| formula | space group | functional | result |
|---|---|---|---|
| Ba2PbSi2O6(SO4) | Pnma | r2SCAN | compression modulus 66 GPa |
| ScYO$_3$(021) surface | Pnma, #62 | r2SCAN | γ$_{surf}$ 1.63 J m⁻² |
| In$_5$Ge$_4$Se$_{14}$ | C2/m, #12 | r2SCAN+rVV10 | formation energy -0.49 eV per atom |
| HgCs$_2$Se$_2$ | Pbam, #55 | r2SCAN+rVV10 | theoretical density 5.19 g cm⁻³; energy relative to competing phases -37 meV atom⁻¹; E$_{coh}$ 2.59 eV per atom |